DFT results

| compound | space group | case | functional | electron affinity [eV] | expt. |
|---|---|---|---|---|---|
| AlInAsSb(11-20) slab | R3m | thickness t = 8.7 Å | r²SCAN | 4.0 | - |
| SnSiGe2 | R3m | (11-20) surface, 4.1 Å film, hydrogen-capped | PBE | 3.1 | - |
| wurtzite gallium antimonide(11-20) slab | P6_3mc | thickness t = 8.8 Å | PBE | 3.8 | GaSb (F-43m): electron affinity = 4.03 eV |
| cadmium chloride | R-3m | nanosheet, 1 layer thick | rev-vdW-DF2 | 4.3 | - |
| WSiO4 | I41md | (110) surface, 8.7 Å film | PBEsol | 4.4 | - |
| InGaO3(0001) slab | R-3 | thickness t = 18.8 Å | PBE0@PBE | 3.8 | - |
| rocksalt potassium chloride(001) slab | Fm-3m | thickness t = 9.4 Å | r²SCAN | 0.7 | KCl (Fm-3m): electron affinity = 0.38 eV (single crystal, additively coloured crystal with K colloids, 300-450 C, assuming metal work function 2.2 eV, electronic conductivity temperature dependence) |
| carbon(001) slab | Ia-3 | slab thickness 6.7 Å, H-passivated | LDA | 1.2 | - |